compound & symmetry & system & theory & remark & result & measured \\
\hline
hexagonal YLaH$_{6}$O$_{6}$ & P$\bar{6}$ & - & SevenNet-0 (machine-learned potential) & doubtful: the cell is unstable against strain in DFT & VRH shear modulus G 13.45 GPa; Hill-averaged Young's modulus 37.69 GPa; Poisson's ratio (Voigt–Reuss–Hill average) 0.401 & - \\
rhombohedral Al$_{5}$P$_{3}$As$_{2}$ & R3m & - & DFT (PBE) & doubtful: it includes the strain energy of another functional's geometry & heat of formation -0.56 eV per atom & - \\
Cd5S2Se2Te & I-4m2 & (100) surface, 8.6 Å film & PBE+D3 & doubtful: it includes the strain energy of another functional's geometry & surface energy per unit area 0.44 J/m2 & - \\
trigonal Zr$_{2}$TiN$_{3}$(10$\bar{1}$0) & P$\bar{3}$m1 & t$_{film}$ = 8.3 Å & DFT (PBE) & - & average nearest-neighbor distance 2.098 Å; film thickness (nucleus to nucleus) 7.042 Å; min. internuclear distance 1.932 Å & - \\
orthorhombic MoW$_{2}$Ge$_{2}$Si$_{4}$ & Imm2 & neutral vacant tungsten site, 27-atom cell, chemical potentials of the pure elements & RPBE & doubtful: it includes the strain energy of another functional's geometry & formation enthalpy 2.47 eV & - \\
orthorhombic Al$_{4}$BSb$_{5}$(100) & Imm2 & t$_{film}$ = 4.2 Å & DFT (PBEsol) & - & average nearest-neighbor distance 2.463 Å; film thickness (nucleus to nucleus) 2.976 Å; min. internuclear distance 2.197 Å & - \\
gamma-AlTi(110) & - & t$_{film}$ = 12.0 Å & DFT (PBE) & - & surface energy per unit area 1.63 J/m2 & - \\
hexagonal Mo$_{3}$TaS$_{6}$Te$_{2}$ & P$\bar{6}$m2 & neutral vacant sulfur site (site 2 of 3), supercell size: 36 atoms & PBE+D3(BJ) & - & electronic DOS in a window of about ±0.4 eV centered on the Fermi energy 0.207 states/eV per atom & - \\
monoclinic Al$_{8}$Fe$_{4}$Th & C2/m & neutral vacant aluminum site (14-fold site), supercell size: 26 atoms & DFT (PBEsol) & doubtful: it relaxed to a cell whose proportions differ from the given one's by over 8% & electronic DOS in a window of about ±0.4 eV centered on the Fermi energy 0.673 states/eV per atom; degree of spin polarisation around E$_{F}$ -31.42 %; M$_{tot}$ per cell 10.77 μB; largest atomic spin magnetic moment 1.510 μB & - \\
PtNiSi2 & Pmc21 & - & DFT (PBEsol) & - & electronic DOS in a window of about ±0.4 eV centered on the Fermi energy 0.265 states/eV per atom & - \\
rhombohedral HgMgSeTe & R3m & neutral interstitial hydrogen atom, 28-atom cell, chemical potentials of the pure elements & r²SCAN+D4 & doubtful: it includes the strain energy of another functional's geometry & formation enthalpy 1.50 eV & - \\
orthorhombic Sn$_{3}$MgO$_{4}$ & Pmm2 & - & r²SCAN+rVV10 & - & calculated widest DOS gap near the Fermi level E$_{F}$ 0.514 eV; calculated energy gap between occupied and unoccupied states 0.514 eV & - \\
LaMnSi2 & Cmcm & (001) surface, 6.0 Å film & SevenNet-l3i5 (machine-learned potential) & - & surface energy per unit area 1.24 J/m2 & - \\
orthorhombic Sb$_{2}$Te$_{3}$ & Pnma & nanosheet, thickness of 2 layers & HSE06@PBE & - & calculated bandgap 0.83 eV & bulk Sb2Te3 (phase not stated): band gap = 0.3 eV (thermal gap, slowly crystallized samples; zero gap also reported) \\
cubic MoSBr(001) & F$\bar{4}$3m & t$_{film}$ = 15.1 Å & PET-OMat-S (machine-learned potential) & - & surface energy per unit area 0.24 J/m2 & - \\
ZrNi2 & Fd-3m & Hf substituting for Zr, 1 in 8 & DFT (PBE) & - & cell parameter a 6.963 Å; mean distance between the dopant and its 16 nearest neighbours 2.912 Å; ΔV/V (per-atom volumes) -0.285 % & - \\